Calculations on orthorhombic silicon disulfide (-4.5% biaxial strain in (010), no Poisson relaxation) with HSE06+D3 yield a mean nearest-neighbour distance of 2.109 Å, a d_min(Si–first shell) of 2.109 Å and a maximum first-shell Si–neighbour separation r_max of 2.109 Å.

With mBJ, we obtain for triclinic ordered Hg0.2Zn0.4Cd0.4S0.2Te0.8 (P1) a calculated VBM–CBM gap of 1.5 eV.

With GLLB-SC, we obtain for MgCd3S2Se2 (Fmm2) a calculated VBM–CBM gap of 2.5 eV.

With r²SCAN, we obtain for orthorhombic La2NiPdZn (Imm2) an average DOS within approximately ±0.2 eV of the Fermi level of 0.749 states/eV per atom.

With v2-sregTM, we obtain for Zr4Mo2C3 (P3m1) an average DOS within approximately ±0.2 eV of the Fermi level of 1.005 states/eV per atom.

Calculations on cubic CrAg3Te4 (P-43m) with PBEsol yield an average DOS within approximately ±0.2 eV of the Fermi level of 0.448 states/eV per atom, a spin polarization near the Fermi level of 58.11 % and a maximum local spin moment of 1.865 μB.

Calculations on tetragonal Ti5IrGa2 (I4/mmm) with HSE06 yield an E_f of -0.5 eV atom⁻¹.

With HSE06+D3(BJ), we obtain for monoclinic ZrMo2O8 (zirconium molybdate) (C2/m) (uniaxial [001] strain of -0.8%) a calculated VBM–CBM gap of 4.3 eV.